DFT results

1. Nb2TiVS8 (Cmmm): MS0 average DOS within approximately ±0.4 eV of the Fermi level 0.564 states/eV per atom
2. tetragonal Mn2Fe9Co5 (P4/mmm), neutral Co vacancy (site 3 of 3), 32-atom host supercell: DFT (r2SCAN) average DOS within approximately ±0.4 eV of the Fermi level 0.500 states/eV per atom, spin polarization ratio near the Fermi energy -42.91 %, total spin magnetic moment of the cell 79.14 Bohr magnetons, largest on-site spin moment 3.454 Bohr magnetons
3. MnAsSe4, neutral Mn vacancy in a sheet, 36-atom host supercell: DFT (r2SCAN) average DOS within approximately ±0.4 eV of the Fermi level 0.431 states/eV per atom, spin polarization ratio near the Fermi energy 10.16 %, total spin magnetic moment of the cell 10.99 Bohr magnetons, largest on-site spin moment 3.174 Bohr magnetons
4. orthorhombic Y3GeTe2 (Immm): DFT-PBEsol average DOS within approximately ±0.4 eV of the Fermi level 0.327 states/eV per atom
5. cubic Ra2SrPtO6 (Fm-3m), Y replacing Ra, 1/8 substitution: DFT (r2SCAN) average DOS within approximately ±0.4 eV of the Fermi level 0.632 states/eV per atom
6. tetragonal Ca2Ir4Ga3Sn (P-4m2), neutral antisite Sn on the Ir sublattice (site 2 of 3), 30-atom host supercell: TPSS average DOS within approximately ±0.4 eV of the Fermi level 0.433 states/eV per atom
7. tetragonal NpIr2Si2 (P4/nmm), Zn replacing Si (5-fold site), 25% Zn doping: MS1 (remark: not the ground state) average DOS within approximately ±0.4 eV of the Fermi level 1.022 states/eV per atom, spin polarization ratio near the Fermi energy 48.80 %, total spin magnetic moment of the cell 6.759 Bohr magnetons, largest on-site spin moment 3.452 Bohr magnetons
8. rhombohedral Be17Hf2 (R-3m): optB86b-vdW average DOS within approximately ±0.4 eV of the Fermi level 0.158 states/eV per atom
9. orthorhombic HfTa3C4 (Cmmm), neutral Hf vacancy, 32-atom host supercell: hybrid DFT (HSE06) average DOS within approximately ±0.4 eV of the Fermi level 0.196 states/eV per atom
10. cubic Fr2KAgF6 (Fm-3m), neutral O at an interstitial site, 30-atom host supercell: DFT-PBEsol (remark: doubtful: the cell isn't fully relaxed) average DOS within approximately ±0.4 eV of the Fermi level 0.460 states/eV per atom
11. orthorhombic Ba2CuO3 (Immm), P replacing Cu, 20% P doping: rVV10 (remark: doubtful: the average over energy may be far from the value at the Fermi level itself, and can even change the other way) average DOS within approximately ±0.4 eV of the Fermi level 0.133 states/eV per atom
12. trigonal AcMoGeO6 (P312): TM average DOS within approximately ±0.4 eV of the Fermi level 0.247 states/eV per atom, spin polarization ratio near the Fermi energy 66.38 %, largest on-site spin moment 0.794 Bohr magnetons
13. rhombohedral In7AsSb6 (R3m), neutral In vacancy (site 7 of 7), 42-atom host supercell: hybrid DFT (HSE06) average DOS within approximately ±0.4 eV of the Fermi level 0.196 states/eV per atom
14. WRh5 (P-62m), neutral W vacancy, 36-atom cell: DFT-PBEsol average DOS within approximately ±0.4 eV of the Fermi level 1.123 states/eV per atom
15. tetragonal Y5Ir2Sb (I4/mcm): DFT (r2SCAN) average DOS within approximately ±0.4 eV of the Fermi level 0.804 states/eV per atom
16. PtAl5 (I4/mcm), Co substituting for Pt, 1 in 4: hybrid DFT (HSE06) (remark: doubtful) average DOS within approximately ±0.4 eV of the Fermi level 0.199 states/eV per atom
17. hexagonal Mg7Sb (P-6m2), Ag replacing Mg (site 2 of 3), 1/42 substitution: mBEEF (remark: doubtful) average DOS within approximately ±0.4 eV of the Fermi level 0.356 states/eV per atom
18. tetragonal BaAl2Si2 (I4/mmm), neutral Al vacancy, 25-atom host supercell: DFT (LDA) average DOS within approximately ±0.4 eV of the Fermi level 0.371 states/eV per atom
19. hexagonal CrSnO2 (P63/mmc), Cu replacing Cr, 1/8 substitution: vdW-DF2 (remark: doubtful: the run may have ended in a false, metastable or unconverged electronic or spin state) average DOS within approximately ±0.4 eV of the Fermi level 0.278 states/eV per atom, spin polarization ratio near the Fermi energy 48.26 %, total spin magnetic moment of the cell 19.83 Bohr magnetons
20. tetragonal FePtPdNi (I-4m2): r²SCAN+rVV10 average DOS within approximately ±0.4 eV of the Fermi level 0.750 states/eV per atom, spin polarization ratio near the Fermi energy -62.82 %, largest on-site spin moment 3.423 Bohr magnetons
21. rock-salt CeN, P replacing N, 12.5% P doping: DFT-PBEsol average DOS within approximately ±0.4 eV of the Fermi level 1.882 states/eV per atom
22. monoclinic Sc4Te4Se (C2/m): hybrid DFT (HSE06) average DOS within approximately ±0.4 eV of the Fermi level 0.353 states/eV per atom
23. Ti5Ga2C3 (R-3m), neutral Ti vacancy (site 1 of 3), 40-atom cell: DFT (r2SCAN) average DOS within approximately ±0.4 eV of the Fermi level 0.357 states/eV per atom
24. orthorhombic BaGa2Ge2 (Cmcm): HSE12s average DOS within approximately ±0.4 eV of the Fermi level 0.127 states/eV per atom